DFT results

- Ca(HF)(AsF6)2 [No. 14]: hybrid DFT (HSE06) calculated band gap with spin-orbit coupling 8.05 eV
- Ba2RhSn2 [No. 12]: DFT (r2SCAN) calculated band gap with spin-orbit coupling 0.00 eV
- C15 HfW2 [No. 227]: DFT (r2SCAN) calculated band gap with spin-orbit coupling 0.00 eV
- Ta8Cr [No. 139]: DFT (r2SCAN) calculated band gap with spin-orbit coupling 0.00 eV
- Ti2TaRu [No. 123]: DFT (r2SCAN) calculated band gap with spin-orbit coupling 0.00 eV
- Np3CmO8 [No. 166]: DFT (r2SCAN) calculated band gap with spin-orbit coupling 0.13 eV
- Hf2MnIr [No. 123]: DFT (r2SCAN) calculated band gap with spin-orbit coupling 0.00 eV
- Ca2AgAu3Zn4 [P-4m2]: DFT (r2SCAN) calculated band gap with spin-orbit coupling 0.00 eV